DFT results

With DFT-PBEsol, we obtain for antisite mixing between the sublattices of intermetallic CuAl in C2/m, no. 12 (LRO parameter 0.76, ordered = 1, random = 0) a minimum Al–Al nearest-neighbor distance of 2.49 angstrom, a shortest Al–Cu distance of 2.30 angstrom and a minimum Cu–Cu nearest-neighbor distance of 2.36 angstrom.

With DFT-PBEsol, we obtain for randomly placed Al atoms on Cu sites in Cu in Fm-3m (2.9 per 100 lattice sites) a minimum Al–Al nearest-neighbor distance of 2.70 angstrom, a shortest Al–Cu distance of 2.47 angstrom and a minimum Cu–Cu nearest-neighbor distance of 2.48 angstrom.

With DFT-PBEsol, we obtain for gold atoms randomly occupying aluminum lattice sites in intermetallic AuAl in P21/m, no. 11 (6.0 defects per 100 lattice sites, i.e. 12% of the Al sublattice) (remark: the perfect host distorts too; a cell changed shape, which a film might not allow) a minimum Al–Al nearest-neighbor distance of 2.82 angstrom, a shortest Al–Au distance of 2.50 angstrom and a minimum Au–Au nearest-neighbor distance of 2.69 angstrom.

Calculations on randomly distributed Al vacancies in intermetallic RuAl in Pm-3m, no. 221 (11.8 defects per 100 lattice sites, i.e. 24% of the Al sublattice) with DFT-PBEsol yield a minimum Al–Al nearest-neighbor distance of 2.66 angstrom, a shortest Al–Ru distance of 2.40 angstrom and a minimum Ru–Ru nearest-neighbor distance of 2.26 angstrom.